When orthorhombic Tl₃PaTe₄ (Cmmm, no. 65) is calculated with r²SCAN+rVV10 shifted to the HSE06 gap, the static refractive index n(0) is 3.26, the high-frequency dielectric constant is 10.6, the 589 nm refractive index is 3.74, the Δn(λ → ∞) is 0.174, the optical birefringence at 589 nm is 0.576 and the photon energy at which the direct absorption coefficient reaches 1 μm⁻¹ is 1.18 eV.
When monoclinic Rb₃YPu₂S₆ (C2/m, no. 12) is calculated with r²SCAN+rVV10 shifted to the HSE06 gap, the static refractive index n(0) is 2.12, the high-frequency dielectric constant is 4.47, the 589 nm refractive index is 2.21, the Δn(λ → ∞) is 0.164, the optical birefringence at 589 nm is 0.226 and the photon energy at which the direct absorption coefficient reaches 1 μm⁻¹ is 2.69 eV.
We ran r²SCAN shifted to the HSE06 gap on monoclinic MgNb₃O₈ (Cm, no. 8) and found that its static refractive index n(0) is 3.58, its high-frequency dielectric constant is 12.8, its 589 nm refractive index is 1.38, its Δn(λ → ∞) is 1.874, its optical birefringence at 589 nm is 1.123 and its photon energy at which the direct absorption coefficient reaches 1 μm⁻¹ is 0.81 eV.
When Ba3SiO5 (I4/mcm) is calculated with r²SCAN shifted to the HSE06 gap, the static refractive index n(0) is 1.84, the high-frequency dielectric constant is 3.40, the 589 nm refractive index is 1.87, the Δn(λ → ∞) is 0.009, the optical birefringence at 589 nm is 0.010 and the Abbe no. is 47.
When trigonal La₂H₂I₃Cl (P3m1, no. 156) is calculated with r²SCAN+rVV10 shifted to the HSE06 gap, the static refractive index n(0) is 2.16, the high-frequency dielectric constant is 4.69, the 589 nm refractive index is 2.25, the Δn(λ → ∞) is 0.038, the optical birefringence at 589 nm is 0.046 and the Abbe no. is 19.
We ran r²SCAN+rVV10 shifted to the HSE06 gap on SrPb2O2Te (P21/m) and found that its static refractive index n(0) is 2.77, its high-frequency dielectric constant is 7.69, its 589 nm refractive index is 3.32, its Δn(λ → ∞) is 0.371, its optical birefringence at 589 nm is 0.900 and its photon energy at which the direct absorption coefficient reaches 1 μm⁻¹ is 2.25 eV.
We ran r²SCAN shifted to the HSE06 gap on triclinic Tl₂RuCl₂F₄ (P1̄, no. 2) and found that its static refractive index n(0) is 1.91, its high-frequency dielectric constant is 3.65, its 589 nm refractive index is 1.81, its Δn(λ → ∞) is 0.128, its optical birefringence at 589 nm is 0.239 and its photon energy at which the direct absorption coefficient reaches 1 μm⁻¹ is 1.79 eV.
When cubic NaCaFeH₆ (F4̄3m, no. 216) is calculated with r²SCAN shifted to the HSE06 gap, the static refractive index n(0) is 1.83, the high-frequency dielectric constant is 3.36, the 589 nm refractive index is 1.87, the Abbe no. is 33, the photon energy at which the direct absorption coefficient reaches 1 μm⁻¹ is 4.29 eV and the calculated absorption onset energy minus bandgap is 1.00 eV.
We ran r²SCAN+rVV10 shifted to the HSE06 gap on triclinic H₁₄SiC₄N₂F₆ (P1̄, no. 2) and found that its static refractive index n(0) is 1.47, its high-frequency dielectric constant is 2.16, its 589 nm refractive index is 1.48, its Δn(λ → ∞) is 0.007, its optical birefringence at 589 nm is 0.008 and its Abbe no. is 99.
We ran r²SCAN+U shifted to the HSE06 gap on monoclinic YCrF₅ (P2₁/c, no. 14) and found that its static refractive index n(0) is 1.43, its high-frequency dielectric constant is 2.05, its 589 nm refractive index is 1.44, its Δn(λ → ∞) is 0.008, its optical birefringence at 589 nm is 0.008 and its Abbe no. is 68.
When monoclinic C₁₅H₁₁AsOS₂ (Cc, no. 9) is calculated with r²SCAN+rVV10 shifted to the HSE06 gap, the static refractive index n(0) is 1.92, the high-frequency dielectric constant is 3.70, the 589 nm refractive index is 2.02, the Δn(λ → ∞) is 0.157, the optical birefringence at 589 nm is 0.234 and the Abbe no. is 11.
When monoclinic C₁₆H₁₆N₂O₂Pd (P2₁/c, no. 14) is calculated with r²SCAN+rVV10 shifted to the HSE06 gap, the static refractive index n(0) is 1.97, the high-frequency dielectric constant is 3.87, the 589 nm refractive index is 2.09, the Δn(λ → ∞) is 0.571, the optical birefringence at 589 nm is 0.746 and the Abbe no. is 8.7.
We ran r²SCAN+rVV10 shifted to the HSE06 gap on triclinic NaLiIn₂Cl₄ (P1, no. 1) and found that its static refractive index n(0) is 2.11, its high-frequency dielectric constant is 4.46, its 589 nm refractive index is 2.36, its Δn(λ → ∞) is 0.275, its optical birefringence at 589 nm is 0.671 and its photon energy at which the direct absorption coefficient reaches 1 μm⁻¹ is 1.87 eV.
When triclinic C₁₁H₆ClO₃P (P1̄, no. 2) is calculated with r²SCAN+rVV10 shifted to the HSE06 gap, the static refractive index n(0) is 1.93, the high-frequency dielectric constant is 3.72, the 589 nm refractive index is 2.03, the Δn(λ → ∞) is 0.446, the optical birefringence at 589 nm is 0.538 and the Abbe no. is 11.
When NaC3O3 (Fddd) is calculated with r²SCAN shifted to the HSE06 gap, the static refractive index n(0) is 2.45, the high-frequency dielectric constant is 6.02, the 589 nm refractive index is 2.35, the Δn(λ → ∞) is 1.268, the optical birefringence at 589 nm is 1.660 and the photon energy at which the direct absorption coefficient reaches 1 μm⁻¹ is 1.61 eV.
We ran r²SCAN shifted to the HSE06 gap + SOC on triclinic Pb₂(Se₂)(SeH)₂ (P1, no. 1) and found that its static refractive index n(0) is 3.17, its high-frequency dielectric constant is 10.1, its 589 nm refractive index is 4.02, its Δn(λ → ∞) is 0.494, its optical birefringence at 589 nm is 1.173 and its photon energy at which the direct absorption coefficient reaches 1 μm⁻¹ is 1.26 eV.
When rhombohedral CoPaF₆ (R3̄, no. 148) is calculated with r²SCAN+U shifted to the HSE06 gap, the static refractive index n(0) is 1.49, the high-frequency dielectric constant is 2.22, the 589 nm refractive index is 1.50, the Δn(λ → ∞) is 0.001, the optical birefringence at 589 nm is 0.001 and the Abbe no. is 70.
We ran r²SCAN shifted to the HSE06 gap on triclinic TlGeBrF₆ (P1, no. 1) and found that its static refractive index n(0) is 1.85, its high-frequency dielectric constant is 3.43, its 589 nm refractive index is 1.99, its Δn(λ → ∞) is 0.481, its optical birefringence at 589 nm is 0.636 and its photon energy at which the direct absorption coefficient reaches 1 μm⁻¹ is 2.39 eV.
When rhombohedral RbTaF₆ (R3̄, no. 148) is calculated with r²SCAN shifted to the HSE06 gap, the static refractive index n(0) is 1.49, the high-frequency dielectric constant is 2.22, the 589 nm refractive index is 1.50, the Δn(λ → ∞) is 0.014, the optical birefringence at 589 nm is 0.014 and the Abbe no. is 74.
We ran r²SCAN+U shifted to the HSE06 gap on orthorhombic BaMnF₅ (P2₁2₁2₁, no. 19) and found that its static refractive index n(0) is 1.58, its high-frequency dielectric constant is 2.50, its 589 nm refractive index is 1.60, its Δn(λ → ∞) is 0.031, its optical birefringence at 589 nm is 0.038 and its Abbe no. is 37.
When tetragonal Na₅Sm₄Si₄O₁₆F (I4̄, no. 82) is calculated with r²SCAN shifted to the HSE06 gap, the static refractive index n(0) is 1.70, the high-frequency dielectric constant is 2.91, the 589 nm refractive index is 1.72, the Δn(λ → ∞) is 0.009, the optical birefringence at 589 nm is 0.009 and the Abbe no. is 59.
We ran r²SCAN shifted to the HSE06 gap on monoclinic BaAgCrSe₃ (P2₁/m, no. 11) and found that its static refractive index n(0) is 2.91, its high-frequency dielectric constant is 8.47, its 589 nm refractive index is 3.65, its Δn(λ → ∞) is 0.195, its optical birefringence at 589 nm is 0.495 and its photon energy at which the direct absorption coefficient reaches 1 μm⁻¹ is 1.43 eV.
When triclinic Mn₆O₅F₇ (P1, no. 1) is calculated with r²SCAN+U shifted to the HSE06 gap, the static refractive index n(0) is 2.07, the high-frequency dielectric constant is 4.27, the 589 nm refractive index is 2.39, the Δn(λ → ∞) is 0.442, the optical birefringence at 589 nm is 0.743 and the photon energy at which the direct absorption coefficient reaches 1 μm⁻¹ is 2.21 eV.
We ran r²SCAN shifted to the HSE06 gap on elpasolite K₂LiScF₆ and found that its static refractive index n(0) is 1.45, its high-frequency dielectric constant is 2.11, its 589 nm refractive index is 1.46, its Abbe no. is 99, its photon energy at which the direct absorption coefficient reaches 1 μm⁻¹ is 9.55 eV and its calculated absorption onset energy minus bandgap is 0.07 eV.